DFT results

compound & symmetry & case & functional & result \\
\hline
In$_{2}$GaAlSiTe$_{4}$ & No. 164 & - & AMSET without the carriers' screening of phonons (r²SCAN's bands fitted to HSE06's, with spin-orbit coupling) & relative contribution of polar optical phonons to electron scattering in the pure crystal at 600 K 84 %; n-type power factor anisotropy at 600 K (AMSET, best-axis peak over worst-axis value at the same doping) 91.9; (S²σ)_max along the best-performing axis (n-type, T = 600 K, AMSET) 33.2 μW/(cm K²); electron conductivity σ$_{n}$ at 600 K (10¹⁹ electrons/cm³, AMSET) 92 S/cm; electron mobility at n = 10¹⁹ cm⁻³ and 600 K (AMSET) 57 cm²/(V s) \\
Ag2ZnGeTe4 & I-4 & temperature: 600, bands: hse06, carriers: electrons, doping: 19 & AMSET without the carriers' screening of phonons (r²SCAN's bands fitted to HSE06's, with spin-orbit coupling) & relative contribution of polar optical phonons to electron scattering in the pure crystal at 600 K 79 %; polar optical phonon scattering rate of electrons in the pure crystal at 600 K 30.8 per ps; electron conductivity σ$_{n}$ at 600 K (10¹⁹ electrons/cm³, AMSET) 163 S/cm; thermoelectric power from AMSET for 10¹⁹ electrons/cm³ at 600 K -283 μV/K \\